First-principles data

Compound & Symmetry & System & Theory & Remark & Result \\
\hline
Sc2InAl3N6 & P-3m1 & Si substituting for Al (site 2 of 2), 1 in 12 & vdW-DF-cx & doubtful: it includes the strain energy of another functional's geometry & substitution energy E$_{sub}$ 1.87 eV \\
Ga$_2$Mg$_4$N (110) & I4$_1$/amd & 4.5 Å thick layer & DFT-LDA & doubtful: it includes the strain energy of another functional's geometry & surface energy per unit area 1.16 J/m² \\
Ni$_4$Pt$_4$Fe (110) & I4/mmm & 11.1 Å thick layer & DFT-LDA & doubtful: it includes the strain energy of another functional's geometry & surface energy per unit area 2.38 J/m² \\
TaAlB & Cmcm & (001) surface, 7.7 Å film & GGA-PBEsol & - & surface energy per unit area 2.70 J/m² \\